wurtzite ZnO (P63mc), Ag on Zn's site next to S on O's site, charge 0, spin 1/2, about C3v symmetry, nucleus: Zn with 4 O at 1.95 to 2.01 Å, 2.95 Å from the atom with the most spin, mean of 3 alike | r2SCAN on HSE06 geometries | quadrupole coupling constant of ⁶⁷Zn: -6.17 MHz | local spin population from Voronoi analysis: 0.002 electrons